formula & symmetry & functional & volume [Å³ per atom] \\
\hline
rhombohedral Ti$_{9}$O$_{2}$N$_{8}$ & #166 & DFT (PBEsol) & 9.9 \\
tetragonal CdF$_{2}$·2H$_{2}$O & #119 & r2SCAN+D4 & 9.2 \\
orthorhombic Sr$_{2}$TaO$_{4}$Cl & #57 & DFT (r2SCAN) & 18.9 \\
monoclinic W$_{35}$C$_{36}$ & #8 & DFT (r2SCAN) & 10.5 \\
tetragonal ordered Ba$_{0.5}$Sr$_{0.5}$Sc$_{3}$TiOs$_{3}$Sb & #129 & DFT (r2SCAN) & 21.1 \\
tetragonal LaCo$_{2}$Ge$_{2}$ & #139 & DFT (r2SCAN) & 17.3 \\
cubic TiTa$_{15}$Pt$_{16}$Ga$_{16}$ & #217 & DFT (PBEsol) & 17.9 \\
orthorhombic LiBiO$_{3}$ & #52 & DFT (r2SCAN) & 12.2 \\